Computed values

Al1 Cu1 Ni1 W1 in F-43m, #216
functional: EAM (force field)
average volume per atom: 13.9 Å^3/atom

Be1 Cd1 O2 in I-42d, #122, ε_[100] = +2%, uniaxial
functional: MACE-MPA-0 (machine-learned potential)
average volume per atom: 10.8 Å^3/atom

Au1 Pd4 Sc1 in F-43m, #216
functional: WC
calculated bandgap energy: 0.00 eV

Rh1 V4 in I4/m, #87, in the Ta4Rh lattice
functional: r2SCAN+SOC
density of states within about 0.2 eV of the Fermi energy: 1.026 states/eV per atom

Cd1 K1 Sb1 in P63/mmc, #194
functional: r²SCAN
calculated bandgap energy: 0.52 eV

Cl2 Cs1 Cu2 I1 in P21/m, #11
functional: r²SCAN
cell parameter a: 7.646 Å
b-axis length: 5.547 Å
lattice parameter c: 8.798 Å
density: 4.364 g/cc
average nearest-neighbor distance ⟨d_NN⟩: 2.595 Å
β (conventional cell): 111.0 °

In4 P3 Sb1 in P-43m, #215
functional: PET-OMAD-S (machine-learned potential)
ΔH_f: -0.13 eV atom⁻¹

Ga4 In1 P3 Sb2 in R3m, #160
functional: r2SCAN50
average volume per atom: 24.0 Å^3/atom